Calculated properties

Within B3LYP-D4/C-PCM with 12 explicit outer waters, aqueous [Ru(OH)(H2O)5]⁺ (octahedral, singlet) is found to have an average Ru–O(hydroxide) bond length of 2.125 Å, an average Ru–Ow bond distance of 2.167 Å, an average number of solute–outer water hydrogen bonds with the solute as donor of 10.3 and an average number of hydrogen bonds accepted from outer-sphere water molecules of 6.7.
the neutral complex [Ru(OH)2(H2O)4] in water (singlet octahedral complex) was studied in B3LYP-D4/C-PCM with 12 explicit outer waters, where its average Ru–O(hydroxide) bond length equals 2.124 Å, its average Ru–Ow bond distance equals 2.184 Å, its average number of solute–outer water hydrogen bonds with the solute as donor equals 9.7 and its average number of hydrogen bonds accepted from outer-sphere water molecules equals 6.7.
Within B3LYP-D4/C-PCM with 12 explicit outer waters, Ru(OH)(H2O)5²⁺ (aq) (octahedral, S = 1/2) is found to have an average Ru–O(hydroxide) bond length of 1.973 Å, an average Ru–Ow bond distance of 2.082 Å, an average number of solute–outer water hydrogen bonds with the solute as donor of 10.3 and an average number of hydrogen bonds accepted from outer-sphere water molecules of 2.7.